DFT results

## underdense amorphous InGaZnO4 of density 5.24 g/cm³, O atom (neighbours Ga at 1.89 Å (which has 4 O), In at 2.03 Å (4 O), Zn at 2.09 Å (4 O); 2.01 Å from the defect) at an O vacancy (charge 0; the missing O was bonded to 1 In, 2 Ga and 1 Zn; nearest metals Zn at 1.7 Å, Ga at 1.8 Å, Ga at 1.9 Å, In at 2.5 Å and Zn at 3.7 Å)
r2SCAN with a full core hole results
remark: such values missed their lab check; a learned potential made the glass
change in oxygen K-edge X-ray absorption onset energy from that of the same atom without the defect: 0.13 eV
ΔE_centroid (O K-edge XAS, relative to the same atom without the defect): -0.18 eV